compound & space group & method & remark & electron effective mass m* [m₀] \\
\hline
Sr$_{2}$F$_{2}$ClBr & P4mm & HLE16 & - & 0.77 \\
CaMg$_{3}$H$_{4}$N$_{4}$ & P2 & SOGGA & - & 0.29 \\
Cs$_{3}$AgAuI & I4/mmm & DFT-PBEsol & - & 0.32 \\
Cd$_{3}$ZnS$_{3}$Se & R3m & DFT-PBEsol & - & 0.11 \\
Bi$_{4}$O$_{4}$TeS & Cmmm & DFT-PBEsol & doubtful: it relaxed to a cell whose proportions differ from the given one's by over 8% & 0.15 \\
CdZrN$_{2}$ & R-3m & MVS & - & 0.81 \\
Cd2InPN4 & Pmn21 & WC & doubtful: the gap is so narrow that the bands may be inverted & 0.18 \\
CdSb$_{2}$ & Pna2$_{1}$ & DFT-PBEsol & - & 0.11 \\
LuTaN$_{2}$O & Fmm2 & DFT-PBEsol & - & 0.47 \\
NaBaBi & P4/nmm & vdW-DF3-opt2 & - & 0.07 \\
Mg3HfTi2N6 & C2/m & LAK & doubtful & 0.47 \\
Cu2AlGaSTe3 & P1 & r2SCAN+D3(BJ)-ATM & - & 0.26 \\
InTaF6 & Fm-3m & DFT (LDA) & - & 2.51 \\
MgLaCuP$_{2}$ & P3m1 & DFT (r2SCAN) & - & 0.53 \\
Sr3Mg2CoO6 & C2 & DFT-PBEsol & doubtful: the gap is so narrow that the bands may be inverted & 0.80 \\
Mg$_{2}$Zn$_{2}$STe$_{3}$ & Pm & WC & - & 0.12 \\
LiCdP & R-3m & DFT (r2SCAN) & doubtful & 0.15 \\
Hg$_{2}$Pb$_{2}$TeSe$_{3}$ & Fmm2 & SCAN & doubtful: the gap is so narrow that the bands may be inverted & 0.21 \\
GaAl2B2As5 & R3m & hybrid DFT (HSE06) & - & 0.15 \\
Bi$_{2}$Si$_{2}$O$_{7}$ & C2/m & optB88-vdW & - & 0.70 \\
Fr$_{6}$Se$_{2}$IBr & P-6m2 & r2SCAN+D4 & - & 0.31 \\
Mg$_{3}$ZnSe$_{4}$ & Amm2 & vdW-DF2 & - & 0.15 \\
Zn$_{4}$Se$_{3}$Te & R3m & mBJ & - & 0.19 \\
NaBO$_{2}$ & I-42d & hybrid DFT (HSE06) & - & 0.54 \\
MgHg$_{4}$STe$_{4}$ & Imm2 & hybrid DFT (HSE06) & - & 0.04 \\
Tl$_{2}$MgF$_{4}$ & I4/mmm & DFT-PBEsol & - & 0.41 \\
KSnP & R3m & HLE17 & - & 0.18 \\
Li3H3ICl2Br3 & Cm & rSCAN & - & 0.48 \\
Cu2HgBr2I2 & P1 & WC & - & 0.20 \\
GaAlAsSb & P3m1 & DFT-PBEsol & doubtful: the gap is so narrow that the bands may be inverted & 0.11 \\
Cd2Zn4SeS5 & P1 & MS-B86bl & - & 0.16 \\
RbAu$_{3}$Te$_{2}$ & P-3m1 & hybrid DFT (HSE06) & - & 0.48 \\